Computed values

ωB97M-V//r2SCAN+rVV10 gives the reaction O-[C3H9Si]* + InCp → O-In* + [C3H9Si]C5H5 (InCp = (cyclopentadienyl)indium) at a full inhibitor layer of (dimethylamino)trimethylsilane (bound by SiMe3(NMe2) + H* → SiC3H9* + C2H7N; 2.8 per nm²), less one molecule per cell, on amorphous SiO2 with 4.1 OH per 100 Å² of surface (A = 1.45 nm² per cell) (remark: not checked against measurements; one patch of a glass that a learned potential made; the slab has a lower form) a transition-state energy (relative to the separated reactants) of 2.06 eV, an activation barrier (from the adsorbed state) of 2.73 eV, a reaction energy (from the separated reactants to the adsorbed products) of 0.54 eV and a reaction energy (from the separated reactants to the separated products) of 1.41 eV.
optB88-vdW//r2SCAN+rVV10 predicts that the reaction HfCpCl3 → C5H4Cl3Hf* + H* (by C-H scission; HfCpCl3 = trichloro(cyclopentadienyl)hafnium) at a full inhibitor layer of (dimethylamino)trimethylsilane (bound by SiMe3(NMe2) → SiC5H14N* + ½ H2; 1.9 per nm²) on bare (0001) face of ruthenium (A = 1.57 nm² per cell) (remark: not checked against measurements; the inhibitors move aside, over an unknown barrier; the top may be a constrained point on the way into the layer) has a transition-state energy (relative to the separated reactants) of -0.08 eV and a shift of the transition-state energy by the inhibitor (inhibited less uninhibited surface, each at its best site) of 1.65 eV.
rev-vdW-DF2//r2SCAN+rVV10 gives the reaction Mo(CO)6 → Mo(CO)5* + CO at a full inhibitor layer of butanal (bound by butanal → C4H8O*; 0.9 per nm²) on amorphous Si3N4 surface with 4.3 NH2 nm⁻² and 4.3 NH nm⁻² (A = 1.16 nm² per cell) (remark: not checked against measurements; its edge-sharing tetrahedra may be unusually reactive; one patch of a glass that a learned potential made; the slab has a lower form) a transition-state energy (relative to the separated reactants) of 0.67 eV, an activation barrier (from the adsorbed state) of 1.13 eV, a shift of the transition-state energy by the inhibitor (inhibited less uninhibited surface, each at its best site) of 0.00 eV, a reaction energy (from the separated reactants to the adsorbed products) of 0.08 eV and a reaction energy (from the separated reactants to the separated products) of 0.22 eV.
r2SCAN+rVV10 gives the reaction [C5H7O2]* + HfI4 → I* + [C5H7O2]HfI3* at a full inhibitor layer of acetylacetone (enol) (bound by Hacac → C5H7O2* + ½ H2; 2.7 per nm²) on bare (110) face of tungsten (A = 1.48 nm² per cell) (remark: not checked against measurements) a transition-state energy (relative to the separated reactants) of 0.91 eV, an activation barrier (from the adsorbed state) of 1.48 eV and a reaction energy (from the separated reactants to the adsorbed products) of -0.25 eV.